{"formula": "tetragonal GaGeMoO6", "sg": "P4_2nm, tetragonal", "xc": "r2SCAN+U and HSE06", "remark": "signs depend on the cell's orientation", "piezoelectric strain coefficient d15 [pC/N]": 1.1, "piezoelectric strain coefficient d31 [pC/N]": 0.6, "piezoelectric strain coefficient d33 [pC/N]": -1.2}
{"formula": "tetragonal WTaMnO6", "sg": "P4_2nm, tetragonal", "xc": "r2SCAN+U and HSE06", "remark": "signs depend on the cell's orientation", "piezoelectric strain coefficient d15 [pC/N]": 2.3, "piezoelectric strain coefficient d31 [pC/N]": -2.0, "piezoelectric strain coefficient d33 [pC/N]": 1.3}
{"formula": "orthorhombic Co2TaScSb2", "sg": "Pmn2_1, orthorhombic", "xc": "r²SCAN", "remark": "signs depend on the cell's orientation", "piezoelectric strain coefficient d15 [pC/N]": 6.9, "piezoelectric strain coefficient d24 [pC/N]": -4.5, "piezoelectric strain coefficient d31 [pC/N]": 3.1, "piezoelectric strain coefficient d32 [pC/N]": -2.8, "piezoelectric strain coefficient d33 [pC/N]": 0.2}
{"formula": "hexagonal calcium zinc oxysulfide", "sg": "P6_3mc, hexagonal", "xc": "r²SCAN", "remark": "signs depend on the cell's orientation", "piezoelectric strain coefficient d15 [pC/N]": 14.9, "piezoelectric strain coefficient d31 [pC/N]": 5.8, "piezoelectric strain coefficient d33 [pC/N]": -9.0}